Calculated properties

[r²SCAN+rVV10] Cd7In6Si4As16 in I-43m: theoretical Eg = 0.00 eV